First-principles data

We ran DD-PBE0 on HSE06 geometries on As on N's site in wurtzite GaN (P63mc) (charge +1, spin 1/2, about C1 symmetry, nucleus: Ga with 4 N at 1.96 to 1.97 Å, 3.27 Å from the atom with the most spin) (remark: the isotropic part lacks core polarization) and found that its isotropic hf interaction constant a of ⁶⁹Ga is -18.0 MHz and its b(⁶⁹Ga) (axial hf term, A∥ = a + 2b) is 1.23 MHz.